Calculated properties

Task: estimate the DFT-PBE result for a film with its surfaces parallel to the (110) planes of CoFe (about 10 Å thick, with Mo for the outermost Fe).
Answer: work function 4.5 eV

Task: estimate the DFT-PBE result for a sheet of NbSe2 (P63/mmc) (1 layer).
Answer: work function 5.0 eV